First-principles data

a free-standing (001) film of 6 cation layers cut from monoclinic (P21/c) ZrO2 (2×1 cell, bare, doped with 1 La for Zr and 1 F for O per 54 Å² cell, dopants in the middle layers) was studied in r2SCAN+rVV10 (remark: not checked against measurements), where its La solution energy with hexagonal La2O3 and HF as sources and monoclinic ZrO2 and H2O as sinks equals -0.786 eV per La and its magnitude of the doping-induced change in the vacuum-level step equals 0.00 eV.

a freestanding HfO2 membrane with (111) faces and 6 cation layers, derived from the polar oIII polymorph (Pca2_1) (polar axis c, with 1 × (OH⁻ added on the positive face and H⁺ added on the negative face), doped with 1 La for Hf and 1 interstitial H per 45 Å² cell, dopants in the middle layers) was studied in LDA on r2SCAN+rVV10 geometries (remark: not checked against measurements), where its solution energy relative to hexagonal La2O3, H2O and monoclinic HfO2 equals 0.187 eV per La.